First-principles data

Q: What does r2SCAN+D3(BJ) give for a two-dimensional structure of VSnSSe3 (No. 6) (1 layer)?
A: The density of states within about 0.2 eV of the Fermi level is 0.342 states/eV per atom, the spin polarisation near the Fermi level is 57.13 % and the largest spin moment on one atom is 1.295 μB.

Task: estimate the optPBE-vdW result for an Ir(0001) slab (No. 194) (4.4 Å film).
Answer: density of states within about 0.2 eV of the Fermi level 1.537 states/eV per atom

Task: estimate the r²SCAN result for a V2WRh(110) slab (No. 123) (4.3 Å film).
Answer: density of states within about 0.2 eV of the Fermi level 0.893 states/eV per atom

Task: estimate the r²SCAN result for a NbRuP(001) slab (No. 62) (10.7 Å film).
Answer: density of states within about 0.2 eV of the Fermi level 0.565 states/eV per atom

Q: What does SOGGA give for a Mn2FeNi(100) slab (No. 119) (5.2 Å film) (remark: doubtful)?
A: The density of states within about 0.2 eV of the Fermi level is 1.283 states/eV per atom, the spin polarisation near the Fermi level is 4.31 % and the largest spin moment on one atom is 3.214 μB.

Task: estimate the LDA result for a C54 TiGe2(001) slab (No. 70) (8.7 Å film).
Answer: density of states within about 0.2 eV of the Fermi level 0.942 states/eV per atom

Task: estimate the AM05 result for a MgVGe(100) slab (No. 129) (7.6 Å film).
Answer: density of states within about 0.2 eV of the Fermi level 0.589 states/eV per atom

Task: estimate the PBEsol result for the (11-20) surface of Pd3AuSn6 (R-3m) (4.4 Å film).
Answer: density of states within about 0.2 eV of the Fermi level 0.523 states/eV per atom

Q: What does r²SCAN give for a (11-20) film of PtNiO2 (about 7 Å thick (on the ordered crystal's own axes), with Cr for the outermost Ni)?
A: The density of states within about 0.2 eV of the Fermi level is 0.379 states/eV per atom and the spin polarisation near the Fermi level is 59.60 %.

Q: What does PBEsol give for CoAuSn6 (R-3)?
A: The density of states within about 0.2 eV of the Fermi level is 0.538 states/eV per atom.

Q: What does PBEsol give for a Sr5Mg(10-10) slab (No. 189) (12.1 Å film) (remark: doubtful)?
A: The density of states within about 0.2 eV of the Fermi level is 1.014 states/eV per atom.

Q: What does TASK give for a Fe2PdNi2(100) slab (No. 127) (13.5 Å film)?
A: The density of states within about 0.2 eV of the Fermi level is 0.485 states/eV per atom, the spin polarisation near the Fermi level is -52.18 % and the largest spin moment on one atom is 3.371 μB.

Q: What does PBEsol give for Ag6Cu (No. 148)?
A: The density of states within about 0.2 eV of the Fermi level is 0.265 states/eV per atom.

Q: What does PBEsol give for MgY5Sc4 (P4/mmm)?
A: The density of states within about 0.2 eV of the Fermi level is 1.631 states/eV per atom.

Q: What does AM05 give for a PtSeTe(010) slab (No. 11) (9.8 Å film) (remark: doubtful)?
A: The density of states within about 0.2 eV of the Fermi level is 0.391 states/eV per atom.

Task: estimate the MS-B86bl result for a TaNb2Si6(001) slab (No. 21) (13.1 Å film).
Answer: density of states within about 0.2 eV of the Fermi level 0.590 states/eV per atom